DFT results

Bi₄SiTe₇ (P-3m1)
functional: r2SCAN+rVV10
me* (DOS): 1.0 m₀
conduction-band effective DOS at 300 K: 2.5e+19 cm^-3
energy of the next conduction band above the lowest one: 0.01 eV
hole effective mass mh*: 0.45 m₀
hole DOS mass mdh: 0.77 m₀
VB effective density of states at 300 K: 1.7e+19 cm^-3

CsCrPuCl₆ (C2)
functional: r2SCAN+U+rVV10
me* (DOS): 21 m₀
conduction-band effective DOS at 300 K: 2.4e+21 cm^-3
energy separation to the next conduction band of the same spin: 0.10 eV
hole effective mass mh*: 18 m₀
hole DOS mass mdh: 11 m₀
VB effective density of states at 300 K: 9.2e+20 cm^-3

Li2PuI6 (P-31m)
functional: r2SCAN+rVV10
me* (DOS): 7.7 m₀
conduction-band effective DOS at 300 K: 5.4e+20 cm^-3
energy separation to the next conduction band of the same spin: 0.18 eV
hole effective mass mh*: 3.7 m₀
hole DOS mass mdh: 3.6 m₀
VB effective density of states at 300 K: 1.7e+20 cm^-3

Cs2Se (Pnma)
functional: r2SCAN+rVV10
me* (DOS): 0.30 m₀
conduction-band effective DOS at 300 K: 4.2e+18 cm^-3
energy of the next conduction band above the lowest one: 0.32 eV
hole effective mass mh*: 2.3 m₀
hole DOS mass mdh: 3.8 m₀
VB effective density of states at 300 K: 1.9e+20 cm^-3

KGaAsH (P3m1)
functional: DFT (r2SCAN)
me* (DOS): 0.14 m₀
conduction-band effective DOS at 300 K: 1.3e+18 cm^-3
energy of the next conduction band above the lowest one: 2.55 eV
hole effective mass mh*: 0.50 m₀
hole DOS mass mdh: 1.8 m₀
VB effective density of states at 300 K: 6e+19 cm^-3

C₂₁H₁₄ClFO₂ (P-1)
functional: r2SCAN+rVV10
me* (DOS): 7.6 m₀
conduction-band effective DOS at 300 K: 5.3e+20 cm^-3
energy of the next conduction band above the lowest one: 0.04 eV
hole effective mass mh*: 5.6 m₀
hole DOS mass mdh: 5.1 m₀
VB effective density of states at 300 K: 2.9e+20 cm^-3

Ca₂CuO₂Cl (R-3m)
functional: DFT (r2SCAN)
me* (DOS): 3.1 m₀
conduction-band effective DOS at 300 K: 1.4e+20 cm^-3
energy of the next conduction band above the lowest one: 1.75 eV
hole effective mass mh*: 19 m₀
hole DOS mass mdh: 34 m₀
VB effective density of states at 300 K: 5.1e+21 cm^-3

inverse spinel magnesium gallium oxide (P4₁22)
functional: DFT (r2SCAN)
me* (DOS): 0.30 m₀
conduction-band effective DOS at 300 K: 4.2e+18 cm^-3
energy of the next conduction band above the lowest one: 2.39 eV
hole effective mass mh*: 2.0 m₀
hole DOS mass mdh: 4.4 m₀
VB effective density of states at 300 K: 2.3e+20 cm^-3

RbVO₂(HPO₄) (Pbca)
functional: DFT (r2SCAN)
me* (DOS): 14 m₀
conduction-band effective DOS at 300 K: 1.3e+21 cm^-3
energy of the next conduction band above the lowest one: 0.00 eV
hole effective mass mh*: 12 m₀
hole DOS mass mdh: 8.6 m₀
VB effective density of states at 300 K: 6.3e+20 cm^-3

C11H11CuNO7 (P-1)
functional: r2SCAN+rVV10
me* (DOS): 21 m₀
conduction-band effective DOS at 300 K: 2.5e+21 cm^-3
energy separation to the next conduction band of the same spin: 0.00 eV
hole DOS mass mdh: 22 m₀
VB effective density of states at 300 K: 2.6e+21 cm^-3
splitting between the top valence band and the next same-spin band: 0.00 eV

SiI₂Br (C2/m)
functional: r2SCAN+rVV10
me* (DOS): 1.4 m₀
conduction-band effective DOS at 300 K: 4e+19 cm^-3
energy of the next conduction band above the lowest one: 0.47 eV
hole effective mass mh*: 3.0 m₀
hole DOS mass mdh: 6.0 m₀
VB effective density of states at 300 K: 3.7e+20 cm^-3

CaAgPdF₆ (C2/c)
functional: DFT (r2SCAN)
me* (DOS): 6.0 m₀
conduction-band effective DOS at 300 K: 3.7e+20 cm^-3
energy separation to the next conduction band of the same spin: 0.00 eV
hole effective mass mh*: 2.7 m₀
hole DOS mass mdh: 3.1 m₀
VB effective density of states at 300 K: 1.4e+20 cm^-3

RaCrP₂O₇ (P-1)
functional: r2SCAN+U
me* (DOS): 20 m₀
conduction-band effective DOS at 300 K: 2.2e+21 cm^-3
energy separation to the next conduction band of the same spin: 0.00 eV
hole effective mass mh*: 42 m₀
hole DOS mass mdh: 16 m₀
VB effective density of states at 300 K: 1.6e+21 cm^-3

Fe₂As₃P (Pm)
functional: DFT (r2SCAN)
me* (DOS): 2.4 m₀
conduction-band effective DOS at 300 K: 9.1e+19 cm^-3
energy of the next conduction band above the lowest one: 0.33 eV
hole effective mass mh*: 1.7 m₀
hole DOS mass mdh: 3.0 m₀
VB effective density of states at 300 K: 1.3e+20 cm^-3

TaCoRuSn (F-43m)
functional: DFT (r2SCAN)
me* (DOS): 0.55 m₀
conduction-band effective DOS at 300 K: 1e+19 cm^-3
energy separation to the next conduction band of the same spin: 0.10 eV
separation between Ec↑ and Ec↓: 0.09 eV
hole effective mass mh*: 0.93 m₀
hole DOS mass mdh: 4.0 m₀

V₂Te₂O₉ (P2₁/c)
functional: DFT (r2SCAN)
me* (DOS): 6.8 m₀
conduction-band effective DOS at 300 K: 4.5e+20 cm^-3
energy of the next conduction band above the lowest one: 0.00 eV
hole effective mass mh*: 1.9 m₀
hole DOS mass mdh: 2.8 m₀
VB effective density of states at 300 K: 1.2e+20 cm^-3

Ba₂CoNpO₆ (Fm-3m)
functional: r2SCAN+U
me* (DOS): 11 m₀
conduction-band effective DOS at 300 K: 9.1e+20 cm^-3
energy separation to the next conduction band of the same spin: 0.00 eV
separation between Ec↑ and Ec↓: 0.03 eV
hole effective mass mh*: 7.9 m₀
hole DOS mass mdh: 11 m₀

Y2SnS4 (C2/m)
functional: r2SCAN+rVV10
me* (DOS): 1.2 m₀
conduction-band effective DOS at 300 K: 3.2e+19 cm^-3
energy of the next conduction band above the lowest one: 0.56 eV
hole effective mass mh*: 0.63 m₀
hole DOS mass mdh: 0.69 m₀
VB effective density of states at 300 K: 1.4e+19 cm^-3

C₁₅H₁₂FN₃O₂ (P-1)
functional: r2SCAN+rVV10
me* (DOS): 7.6 m₀
conduction-band effective DOS at 300 K: 5.3e+20 cm^-3
energy of the next conduction band above the lowest one: 0.05 eV
hole effective mass mh*: 13 m₀
hole DOS mass mdh: 8.2 m₀
VB effective density of states at 300 K: 5.9e+20 cm^-3

In₂CrGeSe₆ (C2/c)
functional: r2SCAN+rVV10
me* (DOS): 1.9 m₀
conduction-band effective DOS at 300 K: 6.6e+19 cm^-3
energy separation to the next conduction band of the same spin: 0.12 eV
hole effective mass mh*: 2.1 m₀
hole DOS mass mdh: 2.5 m₀
VB effective density of states at 300 K: 9.9e+19 cm^-3

BaSrCa₂Cl₈ (P2/m)
functional: r2SCAN+rVV10
me* (DOS): 0.64 m₀
conduction-band effective DOS at 300 K: 1.3e+19 cm^-3
energy of the next conduction band above the lowest one: 0.25 eV
hole effective mass mh*: 5.1 m₀
hole DOS mass mdh: 5.1 m₀
VB effective density of states at 300 K: 2.9e+20 cm^-3

C₇H₁₃EuN₂O₁₂ (P-1)
functional: r2SCAN+rVV10
me* (DOS): 14 m₀
conduction-band effective DOS at 300 K: 1.3e+21 cm^-3
energy separation to the next conduction band of the same spin: 0.01 eV
separation between Ec↑ and Ec↓: 2.39 eV
hole effective mass mh*: 42 m₀
hole DOS mass mdh: 5.9 m₀

GdFe(CN)₆·4H₂O (Cmcm)
functional: r2SCAN+rVV10
me* (DOS): 2.1 m₀
conduction-band effective DOS at 300 K: 7.8e+19 cm^-3
energy separation to the next conduction band of the same spin: 0.00 eV
separation between Ec↑ and Ec↓: 3.36 eV
hole effective mass mh*: 5.9 m₀
hole DOS mass mdh: 3.4 m₀

Fr₂PaF₆ (P-3m1)
functional: DFT (r2SCAN)
me* (DOS): 2.0 m₀
conduction-band effective DOS at 300 K: 7.3e+19 cm^-3
energy separation to the next conduction band of the same spin: 0.04 eV
separation between Ec↑ and Ec↓: 0.06 eV
hole DOS mass mdh: 16 m₀
VB effective density of states at 300 K: 1.6e+21 cm^-3

BaCaCoF6 (P-31c)
functional: r2SCAN+U
me* (DOS): 34 m₀
conduction-band effective DOS at 300 K: 5e+21 cm^-3
energy separation to the next conduction band of the same spin: 0.00 eV
separation between Ec↑ and Ec↓: 0.56 eV
hole DOS mass mdh: 32 m₀
VB effective density of states at 300 K: 4.6e+21 cm^-3

NiTi₃Sb₂(PO₄)₆ (R3)
functional: r2SCAN+U
me* (DOS): 20 m₀
conduction-band effective DOS at 300 K: 2.3e+21 cm^-3
energy separation to the next conduction band of the same spin: 0.00 eV
separation between Ec↑ and Ec↓: 0.04 eV
hole DOS mass mdh: 13 m₀
VB effective density of states at 300 K: 1.1e+21 cm^-3

Cd3ZnTe4 (I-42m)
functional: r2SCAN+rVV10
me* (DOS): 0.099 m₀
conduction-band effective DOS at 300 K: 7.8e+17 cm^-3
energy of the next conduction band above the lowest one: 1.39 eV
hole effective mass mh*: 0.57 m₀
hole DOS mass mdh: 1.4 m₀
VB effective density of states at 300 K: 4.3e+19 cm^-3

In₂TiO₃ (Pnma)
functional: r2SCAN+U
me* (DOS): 0.88 m₀
conduction-band effective DOS at 300 K: 2.1e+19 cm^-3
energy of the next conduction band above the lowest one: 0.26 eV
hole effective mass mh*: 2.0 m₀
hole DOS mass mdh: 5.5 m₀
VB effective density of states at 300 K: 3.3e+20 cm^-3

LiInNpCl6 (P-31c)
functional: r2SCAN+rVV10
me* (DOS): 16 m₀
conduction-band effective DOS at 300 K: 1.6e+21 cm^-3
energy separation to the next conduction band of the same spin: 0.00 eV
separation between Ec↑ and Ec↓: 0.54 eV
hole effective mass mh*: 1.4 m₀
hole DOS mass mdh: 1.0 m₀

NaZrVO5 (C2/c)
functional: DFT (r2SCAN)
me* (DOS): 2.0 m₀
conduction-band effective DOS at 300 K: 7.1e+19 cm^-3
energy of the next conduction band above the lowest one: 0.13 eV
hole effective mass mh*: 0.96 m₀
hole DOS mass mdh: 3.9 m₀
VB effective density of states at 300 K: 1.9e+20 cm^-3

PbBiInCl₆ (P-31c)
functional: r2SCAN+rVV10
me* (DOS): 0.67 m₀
conduction-band effective DOS at 300 K: 1.4e+19 cm^-3
energy of the next conduction band above the lowest one: 0.19 eV
hole effective mass mh*: 0.81 m₀
hole DOS mass mdh: 0.78 m₀
VB effective density of states at 300 K: 1.7e+19 cm^-3

C₂H₆MnO₆S (Fddd)
functional: r2SCAN+U+rVV10
me* (DOS): 2.8 m₀
conduction-band effective DOS at 300 K: 1.2e+20 cm^-3
energy separation to the next conduction band of the same spin: 0.06 eV
hole effective mass mh*: 23 m₀
hole DOS mass mdh: 16 m₀
VB effective density of states at 300 K: 1.6e+21 cm^-3